DFT results

| Crystal | Case | Theory | Remark | Thermochemical onset at 0 K [eV] |
|---|---|---|---|---|
| gas-phase dissociative electron attachment e⁻ + TiMeF → TiMe + F⁻ | - | B2GP-PLYP-D3(BJ)//ωB97X-D3(BJ) | not checked against measurements | 3.06 |
| gas-phase ion-pair formation e⁻ + SiMe(NH2) → SiMe⁺ + NH2⁻ + e⁻ | - | PBE0-D3(BJ)//ωB97X-D3(BJ) | not checked against measurements | 10.94 |
| gas-phase ion-pair dissociation e⁻ + SnF<sub>2</sub>(OH)<sub>2</sub> → SnF(OH)<sub>2</sub>⁺ + F⁻ + e⁻ | - | PBE0-D3(BJ)//ωB97X-D3(BJ) | not checked against measurements | 10.03 |
| gas-phase dissociative ionization e⁻ + dmamp → CH2NMe2⁺ + Me2CO + 2 e⁻ | parent molecule: 1-dimethylamino-2-methyl-2-propoxyl radical | CCSD(T)//ωB97X-D3(BJ) | not checked against measurements | 5.18 |
| gas-phase ion-pair dissociation e⁻ + CF<sub>3</sub>COOH → CF<sub>2</sub>C(O)OH⁺ + F⁻ + e⁻ | parent molecule: trifluoroacetic acid | B2GP-PLYP-D3(BJ)//ωB97X-D3(BJ) | not checked against measurements | 10.50 |
| gas-phase ion-pair dissociation e⁻ + MoH<sub>2</sub>F<sub>4</sub> → MoHF<sub>4</sub>⁺ (rearranged) + H⁻ + e⁻ | - | ωB97M-V//ωB97X-D3(BJ) | not checked against measurements; spin-contaminated; lacks the spin-orbit correction | 9.97 |
| gas-phase dissociative electron attachment e⁻ + Zr(NCO)(OMe)3 → Zr(NCO)(OMe)2⁻ + OCH3 | - | PBE0-D3(BJ)//ωB97X-D3(BJ) | not checked against measurements | 4.18 |
| gas-phase dissociative ionization e⁻ + Ru(CO)4(NMe3) → Ru(CO)4⁺ + NMe3 + 2 e⁻ | - | ωB97M-V//ωB97X-D3(BJ) | not checked against measurements; far from the other functionals | 8.19 |